Computed values

## amorphous InGaZnO$_4$ generated with a cooling rate of 3 K/ps, O atom (bonded to 1 In, 1 Ga and 1 Zn; 2.83 Å from the defect) at interstitial H (charge +1; as a hydroxyl; nearest metals Zn at 2.4 Å, Zn at 2.5 Å, In at 2.6 Å, Ga at 2.9 Å and In at 3.0 Å)
LAK on r2SCAN geometries results
remark: such values missed their lab check; a learned potential made the glass; includes a lasting rearrangement of the glass
quadrupole coupling C_Q of ¹⁷O: -4.57 MHz